First-principles data

| Formula | Symmetry | Method | Energy above hull [meV/atom] | Cohesive energy [eV/atom] | Density [g/cm³] | Formation energy with spin-orbit coupling [eV/atom] |
|---|---|---|---|---|---|---|
| NaAgPtBr6 | P-31c, no. 163 | r²SCAN+rVV10 | 45 | 2.81 | 5.56 | -0.662 |